DD-RSH-CAM predicts that Be on Mo's site in 2H-MoTe2 [P63/mmc] (remark: not converged with the cell's size; a charge may not be stable) has a (+/0) donor level above the valence band of 0.11 eV and a (+/0) donor level below the conduction band of 1.03 eV.
r2SCAN+rVV10 on rescaled r2SCAN geometries gives an iodine interstitial in cubic Ni3Si [Pm-3m] (another low site, I takes a site of Si and pushes that atom out, I next to 11 Ni, one Si atom moved from its own site to a site of Ni, host Ni displaced off the lattice sites, 0.20 Å from the nearest ideal Si site) (remark: not checked against measurements; the lowest interstitial has a host atom off its site, which may take a high barrier to reach; the whole cell distorts with the interstitial, so it may depend much on the cell's size; the small cell strains the interstitial, raising its energy) an energy difference from r2SCAN's most stable I site with 12 Ni neighbors and off-lattice host Ni/Si, excluding ZPE of 0.08 eV.
r2SCAN molecular dynamics predicts that the recoil ejection of OH from the surface of hydroxylated monoclinic ZrO2(001), with 7.5 bridging OH per nm² (kick along the outward normal to the group OH as a whole, which has 2 O-Zr bonds to the surface and whose O lies 0.48 Å below the highest atom, 1.07 nm² cell at 0 K, one trajectory after a recoil of 7.275 eV) has a kinetic energy of OH along the surface normal at t = 62.1 fs of 1.21 eV.
r2SCAN gives an NbOI2-type monolayer of NbOClI (Cl above, I below) (in a form that is antipolar, with alternate rows of cells reversed, on the polar form's lattice) (remark: not checked against measurements) a total energy minus that of the polar form of 0.1 meV per 8-atom cell.
harmonic transition-state theory on r2SCAN+rVV10//rev-vdW-DF2 predicts that the surface reaction AlH(CH3)2I* + Cu* → AlH(CH3)I* + Cu(CH3)* on θ-CuAl2(101) with a mixed Al/Cu surface termination (remark: the same calculation in rev-vdW-DF2 missed its lab check on barriers; the barrier may be far too high, as the path may not begin at the reactant's lowest pose; only an estimate, as no saddle converged; further bonds break past the saddle) has a log10 of the reverse rate constant in s⁻¹ at 300 °C, per site at unit coverages of 3.4.
r2SCAN predicts that an In atom (bonded to 5 O; 2.68 Å from the defect) at interstitial H (charge +1; as a hydroxyl; nearest metals Zn at 2.3 Å, Zn at 2.4 Å, In at 2.7 Å, Zn at 2.9 Å and In at 2.9 Å) in amorphous indium zinc oxide with an atomic In:Zn ratio of 2:1 (remark: such values missed their lab check, which had only other elements; a learned potential made the glass) has a ¹¹⁵In C_Q of 119 MHz and a quadrupole asymmetry parameter η of 0.42.
B3LYP-D4/C-PCM gives the intermediate on the aqueous Br2 oxidation pathway for the Ga-As bond of the GaCl2(H2O)-AsH2 cluster representing GaAs (3 further explicit waters, etchant at 1 mol/L, multistep oxidation; at this point: with the bond whole and no new group other than water on the metal after the oxidant has split) a length of the Ga–As bond to the leaving group of 2.822 angstrom.
PBEsol on HSE06 geometries gives titanium-site chromium in antiferrodistortive SrTiO3 (charge -1, spin 3/2, about C1 symmetry, nucleus: Cr with 6 O at 1.97 to 1.99 Å, part of the defect and with the most spin) (remark: some of the distortion may be the host's own; its structure isn't quite that of the measured centre) a Voronoi spin population of the atom of 2.492 electrons.
r2SCAN gives rhenium diffusing by the vacancy mechanism in cubic Al3Sc [Pm-3m] (substitutional on the Al site, paired with V_Al) (remark: not checked against measurements) a solute–vacancy binding energy (positive = attractive) of 0.13 eV.
r2SCAN with half a core hole predicts that an O atom (neighbours Zn at 1.99 Å (which has 4 O), Zn at 2.04 Å (4 O), In at 2.11 Å (4 O), In at 2.23 Å (6 O)) in a-InGaZnO (In:Ga:Zn = 2:1:1) (pristine, quenched model 8, 1 eV broadening, energies calibrated against the measured ZnO peak) (remark: not checked against measurements; a learned potential made the glass) has a height of the only peak in the O K-edge absorption cross-section of 1.51 Mb.
LAK on r2SCAN geometries gives an O atom (bonded to 2 In and 2 Zn; 2.84 Å from the defect) at interstitial H (charge -1; as H on metal; nearest metals In at 1.8 Å, Zn at 1.9 Å, Zn at 2.5 Å, Zn at 3.0 Å and Zn at 3.0 Å) in a-InGaZnO (In:Ga:Zn = 1:3:6) (remark: such values missed their lab check; a learned potential made the glass; usually not the lowest form at this charge) an oxygen-17 quadrupolar coupling C_Q of -2.26 MHz.
r2SCAN+rVV10//rev-vdW-DF2 gives the reaction Ru(C2H5)(Cp)* → Ru(C2H5)* + (Cp)* on Ru(10-11) (remark: the same calculation in rev-vdW-DF2 missed its lab check; an adsorbate's ring lies on the surface, and has nearly left its metal; the barrier may be too low, as DFT didn't follow the whole path) an ETS − EIS, with the adsorbed reactant as initial state of 0.12 eV.
rev-vdW-DF2 predicts that TaI5 adsorbed on Al-terminated Al3Ta(110) precovered with 3.6 CH3CH(CH2)CH3 per nm² (1.4 nm² cell) (remark: a rough estimate, and no saddle) has a penetration energy of the molecule through the preadsorbed layer vs. gas phase of 1.62 eV.
r2SCAN predicts that Al on Ga's site next to a vacancy of Ga in InGaZnO4 [P2/m] (with its cations ordered, net spin 1 μB at charge -2 and 0 μB at charge -3, in a metastable form at charge -3) (remark: such energies were too low in their lab check) has a Franck-Condon photoionization energy for electron release from charge -3 of 1.17 eV and a photon energy of vertical emission on hole capture at charge -3, if radiative of 0.62 eV.
r2SCAN+rVV10 gives the etch step (*Ge)GeBr3 + Br(g) → *Ge• + GeBr4(g) (Br• breaking the last Ge-Ge back bond; once the site has reacted with 2 HBr) on Ge(111) with one H bonded to every outermost Ge atom (periodic surface cell, 1.25 nm² in area) (remark: without the halogen atom's spin-orbit coupling) a change in zero-point energy on adsorption, before reaction of 0.01 eV and a zero-point correction to ΔEr, non-interacting reactants to non-interacting products of 0.00 eV.
HSE06-D3//r2SCAN+rVV10 predicts that GaMe3 adsorbed on InP(100)-(2×2), ending in P dimers with one H each (coverage 0.72 per nm², reacted: split into GaC2H6 (on P) and CH3 (on P), 1 Ga-C bond opened) (remark: not checked against measurements; other products may be lower) has a reactive chemisorption energy, gas-phase reference (negative = exothermic) of -2.25 eV.
r2SCAN on r2SCAN+rVV10 geometries gives a free-standing (001) slab of polar orthorhombic (Pca21) ZrO2 with 6 cation layers (c-polar, 1×2 cell, 2 OH⁻ on the +P face and 2 H⁺ on the −P face, 1 Ta-for-Zr and 1 N-for-O per 53 Å² cell, dopants placed mid-slab) (remark: not checked against measurements; sensitive to the arrangement of H; its sign can depend on which middle layer the dopants took) a dopant-induced shift in the vacuum-level step ΔE_vac (P+ surface minus P− surface) of -0.08 eV.
r2SCAN predicts that Be on Ga's site next to a vacancy of As in zinc-blende GaAs [F-43m] (charge 0, atom: As with 1 Be at 2.21 Å and 3 Ga at 2.45 to 2.46 Å, 2.2 Å from the defect) (remark: the vacancy's electrons may be shared out unevenly) has a QTAIM atomic charge of As in the ground state of -1.03 e and an As Bader charge variation ΔQ with respect to the perfect lattice of -0.36 e.
r2SCAN ΔSCF on r2SCAN+rVV10 geometries predicts that a Si atom (in a molecule with no bond to the surface; bonded to O and 3 C) of intact adsorbed SiMe3(OMe) on hydroxylated α-Al2O3(0001) termination with 15.3 μ-OH/nm² (surface coverage 0.73 nm⁻²) (remark: its lab check passed, but had no case like this) has a binding energy Eb of the silicon 2p3/2 level with respect to the vacuum level of the surface without adsorbates (calibrated to one measured line) of 105.77 eV.
PBEsol predicts that the Re cluster of 4 atoms on β-Si3N4(10-10) carrying 4.5 NH2/nm² and 4.5 NH/nm² (unreacted with the surface) (remark: the same calculation in r2SCAN+rVV10 missed its lab check; may include a change of the surface itself; rests on an intact structure that is metastable against reacting with the surface) has an E(heaped or upright) − E(flat-lying) of -0.85 eV.
PBEsol on r2SCAN+rVV10 geometries gives a ferroelectric o-phase (Pca21) HfO2 (111) layer between two grounded Ru (0001) contacts (6 cation planes thick, hcp Ru strained to fit the film, abrupt single-domain model, polarization counted from cubic fluorite, with 1/2 O removed for each outermost cation at its top interface, polarized toward the top interface) (remark: not checked against measurements; includes any change in the interface's reconstruction) an uncorrected reaction energy for oxygen loss from the stoichiometric interface, referred to O2 at 0 K of 3.56 eV per O removed.
PBE0-D3(BJ)/SMD//B3LYP-D4 predicts that Si-O scission by HF2⁻(aq) in Si(OH)3-OGa(OH)2(H2O) (Ga silicate cluster) (explicit solvation by 3 further H2O, 1 mol dm⁻³ etchant, by an associative mechanism) (remark: this method missed its lab check; includes the metal's uptake of water; the metal may hold too few waters; forms with a further bridge, which can be much lower, were left out) has a free energy of the pre-reaction complex with respect to the isolated reactants at 25 °C of -14.2 kJ mol⁻¹.
r2SCAN+rVV10 predicts that the band of the Hf-O stretch of OH bonded to two Hf (mixed with the skeletal bend at Hf bonded to three Cl and two O; one mode per cell) at the reacting site after the step Hf-O-H* + HfCl4 → Hf-O-HfCl3* + HCl (earlier: HfCl4 binds at O-H and loses Cl as HCl, then H2O replaces the grafted group's Cl with OH, releasing HCl (three times)) on α-cristobalite SiO2(101) with a single-silanol density of 4.9 nm⁻² (computational cell 1.6 nm² in area) (remark: the product may have lower forms) has a ⟨d⟩ of the stretching bonds of 2.088 angstrom, a longitudinal Cartesian force constant between the bonded atoms of 9.7 eV/Å² and a contrib. of named motion to band of 34 %.
r2SCAN predicts that an O atom (bonded to 3 In; 3.00 Å from the defect) at an O vacancy with one H 2.3 Å away (charge -1; as H on metal; the missing O was bonded to 3 In; the metals nearest to the vacant site are In at 1.3 Å, In at 2.0 Å, In at 2.5 Å, In at 3.7 Å and In at 3.8 Å) in amorphous indium gallium oxide with an atomic In:Ga ratio of 3:1 (remark: such values missed their lab check; a learned potential made the glass; the structure isn't a minimum in HSE06; it may ionize in a larger cell; metals trap two of the electrons, and in HSE06 such forms are almost never as stable as charge +1) has an oxygen-17 quadrupolar coupling C_Q of 5.67 MHz and a quadrupole asymmetry parameter η of 0.05.